- Si dangling bond back-bonded to three C atoms near the Al2O3/4H-SiC(0001) interface, 0.8 Å into the 4H-SiC from interface 1, the Si face, (0001), of 4H-SiC against Al2O3, total charge +1, reaction: Si-H → bare Si + H in a nearby bond: DFT-HSE06 (remark: one path at one site in one model; this method missed its lab check) energy of the transition state relative to the neutral passivated site alone and a hole at the valence edge of 4H-SiC 2.30 eV
- beta-Si3N4, N-site vacancy adjacent to a Ge dopant on a Si site, charge 0, spin 1/2, on the N site with 3 Si at a mean 1.73 Å, about Cs symmetry, nucleus: N with 3 Si at 1.72 to 1.73 Å, 1.72 Å from the atom with the most spin, mean of 2 alike: DFT-HSE06 smallest-magnitude principal value of the ¹⁴N hyperfine tensor 11.3 MHz, intermediate-magnitude principal value of the ¹⁴N hyperfine tensor 11.5 MHz, ¹⁴N hyperfine A-tensor eigenvalue with the largest absolute value 18.1 MHz, core-polarization contribution to the ¹⁴N isotropic hyperfine coupling constant -1.88 MHz
- gaseous B(PH3), name: (phosphine)boron: CCSD(T)//ωB97X-D3(BJ) (remark: not checked against measurements; spin-contaminated) VDE of the anion 1.06 eV
- P21/c HfO2 with 18.8% of the cations replaced by La, charge-balanced by O vacancies at 4.69% site concentration, cell and ions relaxed to zero stress, single Hf26La6O61 SQS cell: DFT-r2SCAN (remark: not checked against measurements) calculated band gap (counting any defect levels) 4.4 eV
- clean (-111) surface of monoclinic HfO2, one impact of a neutral 5 eV O atom, incident along the normal, aimed at a point 0.1 Å from the highest Hf atom, on a line that passes 1.69 Å from O at the top and 0.10 Å from Hf 0.9 Å below the top, slab at 0 K, at the moment of the greatest force on the projectile: r²SCAN+rVV10 on r²SCAN geometries (remark: not checked against measurements; one trajectory, not a mean) potential energy change ΔE_pot from the resting slab and far-off projectile 3.87 eV
- freestanding corundum-type Ga2O3 (α phase, R-3c) nanosheet with (0001) faces and a thickness of 6 cation layers, Miller indices referred to a 5.0 × 5.0 × 13.4 Å cell, 1 H2O adsorbed per 22 Å² surface cell on each side: r²SCAN+rVV10 (remark: not checked against measurements; sensitive to the arrangement of H; the k-mesh can miss a band edge) average ionization potential of the two surfaces 7.75 eV, χ (mean of both faces) 4.18 eV, calculated band gap (counting any surface states) 3.6 eV
- clean Ru(0001) surface, HfCl4 adsorbed on a full inhibitor layer of isopropanol (bound by iPrOH → C3H7O* + ½ H2; 3.8 per nm²), less one molecule per cell,, simulation cell cross-section 1.57 nm²: transition-state theory on r²SCAN+rVV10 (remark: not checked against measurements; the inhibitors move aside, over an unknown barrier; with estimated vibrations) Arrhenius E_des for intact molecular desorption at 250 °C 3.31 eV, log10 of the frequency factor for molecular desorption in s⁻¹ at 250 °C 17.0, log10(k_des/s⁻¹) for molecular desorption at 150 °C -22.5, log10(k_des/s⁻¹) for molecular desorption at 250 °C -14.9, log10(k_des/s⁻¹) for molecular desorption at 350 °C -9.8
- In,Ta co-doped antipolar orthorhombic Pbca ZrO2 with 12.5% In and 12.5% Ta on the cation sites, cell and ions relaxed to zero stress, single Zr24In4Ta4O64 SQS cell: DFT-r2SCAN (remark: not checked against measurements) relative energy with respect to the ferroelectric Pca2_1 phase -8.0 meV per formula unit
- fluorite CaF2, Cu interstitial, at the energy minimum of the migration path: DFT-r2SCAN (remark: not checked against measurements) one third of the trace of the isotropic elastic dipole tensor, Tr(P)/3, in the +1 charge state with the Fermi energy at the valence-band edge (positive if the defect expands the lattice) 4.6 eV
- reaction CH3C(O)CHC(CH2)O* + O* → CH2C(O)CHC(CH2)O* + OH* on the Mo(321) surface: optB88-vdW//rev-vdW-DF2 (remark: not checked against measurements) ΔE_rxn (species adsorbed separately) 0.42 eV
- the gas-phase dissociation MoOCl(OEt) → MoO(OEt) + Cl: B2GP-PLYP-D3(BJ)//ωB97X-D3(BJ) (remark: not checked against measurements) BDE(0 K) 4.37 eV
- the gas-phase dissociative ionization e⁻ + NbCl → Nb⁺ + Cl + 2 e⁻: B2GP-PLYP-D3(BJ)//ωB97X-D3(BJ) (remark: not checked against measurements; an atom's spin-orbit lowering may be too small) 0 K thermochemical threshold energy 11.24 eV
- low-density amorphous InGaZnO4 (4.75 g/cm³), O atom (neighbours Ga at 1.85 Å (which has 4 O), In at 2.13 Å (5 O), In at 2.14 Å (5 O)), quenched sample no. 1, free of defects: LAK ΔSCF on r²SCAN geometries (remark: not checked against measurements; a learned potential made the glass) core-electron binding energy shift ΔCEBE of O 1s from the O mean in the defect-free film -0.02 eV
- Sr-doped polar orthorhombic Hf0.5Zr0.5O2 (Pca2₁) with Sr on 3.12% of cation sites and charge-compensating vacancies on 1.56% of O sites, (111) film, 0% biaxial strain, Zr16Hf15SrO63 SQS cell, single domain, axis 1 = long axis, axis 3 ∥ P (fluorite reference): DFT-PBEsol (remark: not checked against measurements) clamped-film piezoelectric coefficient d33,f along the film normal -2.52 pm/V
- gas-phase reaction Sb(OEt)3 → Sb(OH)(OEt)2 + C2H4: transition-state theory on CCSD(T)//PBE0-D3(BJ) (remark: not checked against measurements) decadic logarithm of k∞ in s⁻¹ at a temperature of 200 °C -15.2, decadic logarithm of k∞ in s⁻¹ at a temperature of 300 °C -10.1, decadic logarithm of k∞ in s⁻¹ at a temperature of 400 °C -6.6
- GeAsSe (space group Pnna, no. 52), O dopant on a Se site: r²SCAN+rVV10 distance between O and its nearest neighbor Ge in the 0 charge state 1.81 Å, O displacement from the ideal lattice site, charge state 0 0.72 Å, distance between O and its nearest neighbor Ge in the -2 charge state 1.82 Å, O displacement from the ideal lattice site, charge state -2 0.79 Å
- α-cristobalite SiO2(101) with 4.9 single silanols per nm², band of the symmetric Si-N stretch of N bonded to two C and Si (one mode per cell) at the reacting site after the step O-H* + SiMe2(NMe2)2 → O-SiMe(NMe2)2* + CH4, 1.6 nm² cell: r²SCAN+rVV10 (remark: such values missed their lab check in r2SCAN+rVV10; the product may have lower forms; less sure, as it couples to atoms that were held) harmonic frequency ω 577 cm^-1, harmonic wavenumber with deuterium substituted for hydrogen 521 cm^-1
- Si(111), with one H on each top Si atom, etch step (*Si)3Si• + NF3(g) → (*Si)3SiF + NF2(g) (the dangling bond taking F from NF3), 1.15 nm² cell: RPBE//r²SCAN+rVV10 (remark: not checked against measurements) adsorption energy ΔE_ads of the unreacted species (more negative = more strongly bound) 0.15 eV, net energy change from isolated reactants to isolated products -3.00 eV, energy change on forming the adsorbed products from the separated reactants -2.93 eV, desorption energy E_des of the volatile product -0.07 eV
- H dissociation step AlH(N(CH3)2)(ad) → Al(N(CH3)2)(ad) + H(ad) on the Al/Rh-terminated RhAl(110) slab: rev-vdW-DF2 Al-H bond length in the transition state (breaking bond) 2.52 Å, magnitude of the TS imaginary frequency with the slab atoms held fixed 319 cm^-1, Bader charge on the adsorbate in the transition state (net) 0.90 e, E_ZPE(TS) − E_ZPE(IS) -0.04 eV
- Ni(CO)4* → Ni(CO)3* + CO* on Ni/Si-terminated NiSi(111) with 2.6 Si/nm² preadsorbed, cell cross-section 1.16 nm^2: optB88-vdW//rev-vdW-DF2 (remark: the same calculation in rev-vdW-DF2 missed its lab check on clean surfaces' barriers; only an estimate, as no saddle converged) activation energy from the adsorbed reactant 0.76 eV, transition-state level on the energy profile, with the gas-phase reactant as zero 0.24 eV
- 6-monolayer-thick MoSe2 film with AbA/BcB/CaC/AbA/BcB/CaC stacking order, stacking sequence read from the bottom up, capital letters denote anions: DFT (LDA) (remark: not checked against measurements) a (fixed at the monolayer value) 3.244 Å, dipole potential step (upper vacuum relative to lower vacuum) -346.9 mV, OOP 2D polarization (positive when pointing up) -3.072 pC/m
- an isolated pair of neutral Si and Mn atoms, lowest electronic state found: scalar-relativistic r²SCAN energy of the highest occupied orbital at an internuclear distance of 0.45 Å -5.01 eV, energy of the highest occupied orbital at an internuclear distance of 0.5 Å -4.39 eV, energy of the highest occupied orbital at an internuclear distance of 0.6 Å -3.62 eV, energy of the highest occupied orbital at an internuclear distance of 0.7 Å -4.38 eV, energy of the highest occupied orbital at an internuclear distance of 0.8 Å -3.94 eV, energy of the highest occupied orbital at an internuclear distance of 0.9 Å -3.35 eV
- clean W(110) surface, isopropoxodimethylaluminium adsorbed on a full inhibitor layer of (dimethylamino)trimethylsilane (bound by SiMe3(NMe2) → SiC5H14N* + ½ H2; 2.0 per nm²), less one molecule per cell,, simulation cell cross-section 1.48 nm²: transition-state theory on r²SCAN+rVV10 (remark: not checked against measurements; with estimated vibrations) Arrhenius E_des for intact molecular desorption at 250 °C 2.87 eV, log10 of the frequency factor for molecular desorption in s⁻¹ at 250 °C 19.9, log10(k_des/s⁻¹) for molecular desorption at 150 °C -14.3, log10(k_des/s⁻¹) for molecular desorption at 250 °C -7.8, log10(k_des/s⁻¹) for molecular desorption at 350 °C -3.3
- bare TiN(100), surface N atom (bonded to 5 Ti, and to Si of the adsorbate; 0.3 Å above the adsorbate-free surface's top heavy atom) beside the adsorbed product of the step SiMe3Cl → SiMe3* + Cl*, coverage 0.86 per nm²: RPBE ΔSCF on r²SCAN+rVV10 geometries (remark: its lab check passed, but had no case like this; the product may have lower forms) Fermi-referenced N 1s XPS binding energy calibrated to a single measured peak 397.53 eV, nitrogen 1s core-electron binding energy shift (ΔCEBE) from the same level in the substrate 0.31 eV
- the gas-phase addition WOF4 + CH3OH → W(CH3O)(OH)F4: r²SCAN-D4//ωB97X-D3(BJ) (remark: not checked against measurements) ΔrH(298 K) -67.5 kJ/mol
- gaseous Zr(OtBu), name: (tert-butoxo)zirconium: ωB97M-V//ωB97X-D3(BJ) spin multiplicity of the ground state 2
- the aqueous equilibrium [Al(H2O)6]³⁺ + CH3O3S⁻ ⇌ [Al(CH3O3S)(H2O)5]²⁺ + H2O, ligand, in any protonation state: methanesulfonate: LC-ωPBE-D3(BJ)/SMD//B3LYP-D4 with no outer waters (remark: the same calculation in ωB97M-V/SMD missed its lab check; the method's mean absolute error on like measurements is 8.8 log units) log10 of the stability constant at 25 °C 5.1
- intermediate of the gas-phase silylation WH2Cp2 + SiH4 → WH2(SiH3)Cp + CpH, spin singlet, W-C retained and W-Si formed, other reacting bonds absent: ωB97X-D3(BJ) Mayer bond order of the longer additional H-Si bond between the two reactants 0.14, sum of Hirshfeld charges on the atoms of the first reactant 0.21 e
- amorphous multicomponent oxide with In, Ga and Zn cations in a mole ratio of 3:1:2, O atom (bonded to 1 Ga and 3 Zn; 3.28 Å from the defect) at an O vacancy holding one H (charge +1; as H on metal; the missing O was bonded to 3 In and 1 Zn; nearest metals Zn at 1.8 Å, In at 2.1 Å, In at 2.5 Å, In at 2.6 Å and Zn at 3.6 Å): DFT-r2SCAN (remark: not checked against measurements; a learned potential made the glass; without the cell's charged background, about 0.2 eV higher per unit of positive charge; with the core hole its sign may differ) O 1s binding energy shift in the initial-state approximation, relative to the O mean in the pristine film 0.57 eV, O 1s BE shift (initial state only, same atom, defective minus pristine) 0.06 eV
- gas-phase reaction SbH2(iBu) → SbH + isobutane: PBE0-D3(BJ) (remark: not checked against measurements) ΔH_rxn at 298 K 66.0 kJ/mol, ΔrS(298 K, 1 bar) 129 J/(mol K)
- cation-codoped polar orthorhombic HfO2 containing Lu (12.5% of cation sites) and Ta (12.5% of cation sites), mechanically free, single Hf24Lu4Ta4O64 SQS, monodomain, long axis as 1, polarization as 3, sign of P taken from the fluorite reference: DFT-PBEsol (remark: not checked against measurements) piezoelectric strain coefficient d33 -2.0 pm/V, piezoelectric strain coefficient d31 -3.3 pm/V, piezoelectric strain coefficient d32 -1.7 pm/V, piezoelectric strain coefficient d15 -2.9 pm/V, piezoelectric strain coefficient d24 8.2 pm/V, d33,f piezo coefficient of a clamped thin film (c-axis direction) -3.61 pm/V
- gaseous InMe(NiPr2)⁻, singlet, anion of: (diisopropylamido)(methyl)indium: ωB97X-D3(BJ) r(In-C) (center to ligand) 2.288 Å, R_In–N 2.180 Å, ∠C–In–N 95 °